Calculations on Mg₄NiZn₃ (P4/mmm, No. 123) with SevenNet-l3i5 (machine-learned potential) (remark: doubtful: it relaxed to a cell whose proportions differ from the given one's by over 8%; without LO-TO splitting) yield a highest-frequency Γ mode without LO–TO splitting of 266 1/cm.

With GGA-PBEsol, we obtain for Ag₅Al (P4/mmm, No. 123) (remark: without LO-TO splitting) a highest-frequency Γ mode without LO–TO splitting of 251 1/cm.

With rVV10, we obtain for NS (P21/c) (at 3 GPa) (remark: without LO-TO splitting) a highest-frequency Γ mode without LO–TO splitting of 910 1/cm.

Calculations on C₄HfTa₃ (Cmmm, No. 65) with PET-OMat-S (machine-learned potential) (remark: without LO-TO splitting) yield a highest-frequency Γ mode without LO–TO splitting of 704 1/cm.

With HSE12, we obtain for BaCrO₆SrTa (F4̄3m, No. 216) (at a pressure of 2 GPa) (remark: not the ground state; without LO-TO splitting) a highest-frequency Γ mode without LO–TO splitting of 873 1/cm.

Calculations on ordered CsCl₀.₂₅Br₀.₇₅ (Pm3̄m, No. 221) (at the lattice parameters of Fr₄ClBr₃) with r²SCAN (remark: without LO-TO splitting) yield a highest-frequency Γ mode without LO–TO splitting of 69 1/cm.

With HSE, we obtain for AgAuRb₂Te₂ (P6̄m2, No. 187) (remark: without LO-TO splitting) a highest-frequency Γ mode without LO–TO splitting of 141 1/cm.

With GGA-PBEsol, we obtain for Be₂SSe₃Zn₂ (Cm, No. 8) (remark: without LO-TO splitting) a highest-frequency Γ mode without LO–TO splitting of 530 1/cm.

Calculations on lithium monoboride (P6₃/mmc, No. 194) (at the lattice parameters of IrB) with r²SCAN (remark: doubtful; without LO-TO splitting) yield a highest-frequency Γ mode without LO–TO splitting of 600 1/cm.

With MACE-MPA-0+D3(BJ) (machine-learned potential), we obtain for AgLiO₄Sr₂ (P4/mmm, No. 123) ([001] axis strained uniaxially by +3%) (remark: without LO-TO splitting) a highest-frequency Γ mode without LO–TO splitting of 551 1/cm.

With r²SCAN, we obtain for B11 AuTi ([001] axis strained uniaxially by +0.8%) (remark: without LO-TO splitting) a highest-frequency Γ mode without LO–TO splitting of 286 1/cm.

Calculations on Al₂CaF₂O₈Si₂Sr (C2, No. 5) (-1.5% isotropic strain within the (010) plane) with r²SCAN (remark: without LO-TO splitting) yield a highest-frequency Γ mode without LO–TO splitting of 974 1/cm.

With rigid-ion Morse (force field), we obtain for Ruddlesden-Popper Ba2SnO4 (I4/mmm) (+3% shear strain between [001] and [100]) (remark: without LO-TO splitting) a highest-frequency Γ mode without LO–TO splitting of 681 1/cm.

Calculations on BaNi₂O₇Pb₂ (I4/mmm, No. 139) (at the lattice parameters of BaNi₂Sn₂O₇) with r²SCAN (remark: without LO-TO splitting) yield a highest-frequency Γ mode without LO–TO splitting of 737 1/cm.

With DFT-LDA, we obtain for Pt2Si (I4/mmm) (remark: without LO-TO splitting) a highest-frequency Γ mode without LO–TO splitting of 348 1/cm.

Calculations on BrClCs₄H₂ (P2/m, No. 10) (at a pressure of 6 GPa) with WC (remark: without LO-TO splitting) yield a highest-frequency Γ mode without LO–TO splitting of 855 1/cm.